crystal  space group  functional  calculated band gap Eg [eV]
orthorhombic In2Ge2Te5  Imm2  r2SCAN+rVV10  0.5